Computed values

A (010) film of CoPt3Ni3 (about 7 Å thick (on the ordered crystal's own axes), with Pd for the outermost Pt) was studied in BLYP, where its E_vac − E_F equals 4.55 eV.

Within DFT-PBEsol, the (001) surface of TiBi4 in C2/c (6.8 Å film) (remark: doubtful: the cells may differ in a second way, such as a distortion that only some of them made, so their differences needn't come from the stated change) is found to have an E_vac − E_F of 4.27 eV.

Within DFT-r2SCAN, a (110)-oriented film of In1 Pd1 Pt1 Y1 (slab thickness of about 12 Å) is found to have an E_vac − E_F of 3.63 eV.

Within DFT-HSE06, a (010) slab of Mn2 Rh3 Si1 in Cmmm (slab thickness = 6.3 Å) is found to have an E_vac − E_F of 4.61 eV.

Within vdW-DF3-opt1, a (101) slab of Pt1 Ru2 Ti3 in P4/mmm (slab thickness = 8.8 Å) is found to have an E_vac − E_F of 3.95 eV.

Within SOGGA, a neutral vacancy on the Sb sublattice (V(Sb)) (site 2 of 2) in a sheet of antimony trisulfide (Sb2S3) (30-atom host supercell) is found to have an E_vac − E_F of 5.29 eV.

The (0001) surface of BaPb3 in R-3m (5.7 Å film) was studied in DFT-r2SCAN, where its E_vac − E_F equals 2.62 eV.

A (100) slab of Pt1 Te5 in Cmmm (slab thickness = 8.2 Å) was studied in DFT-r2SCAN, where its E_vac − E_F equals 4.78 eV.

A (110) slab of Nb3 Ni2 in I4/mmm (slab thickness = 6.8 Å) was studied in DFT-HSE06, where its E_vac − E_F equals 4.41 eV.

The (110) surface of Co4PdAl5 in P4/mmm (4.0 Å film) was studied in HISS, where its E_vac − E_F equals 4.53 eV.

Within DFT-r2SCAN, a (11-20) slab of Ga1 Ge1 In1 Te3 in P3m1 (slab thickness = 8.4 Å) is found to have an E_vac − E_F of 4.56 eV.

A (001) slab of Ba1 Ge3 Sr1 in Cmcm (slab thickness = 4.2 Å) was studied in DFT-r2SCAN, where its E_vac − E_F equals 2.89 eV.

A (100) slab of Ge3 La1 Ni1 in I4mm (slab thickness = 4.4 Å) was studied in HISS, where its E_vac − E_F equals 4.37 eV.

A (110) slab of Br6 Cs2 Tc1 in Fm-3m (slab thickness = 14.8 Å) was studied in SCAN+rVV10, where its E_vac − E_F equals 5.56 eV.

Within DFT (LDA), a (010) slab of Sb1 Zr1 in Cmcm (slab thickness = 5.2 Å) is found to have an E_vac − E_F of 4.75 eV.

Within r2SCAN+rVV10, a (110) slab of Ag3 Cu7 in P4/mmm (slab thickness = 4.0 Å) is found to have an E_vac − E_F of 4.55 eV.